1. Ga3PAs2 (Pmm2), +1% biaxial strain in the (100) plane: DFT-LDA calculated Eg (direct) 0.550 eV
2. t-ZrO2, [001] axis strained by +3%, remaining dimensions unchanged: r2SCAN meta-GGA calculated Eg (direct) 4.809 eV [measured: ZrO2 (tetragonal, P42/nmc): smallest direct gap 5.87 eV (film, nanostructure, 5 nm layers in Al2O3 nanolaminate, Al2O3 absorption subtracted, optical transmission and reflection)]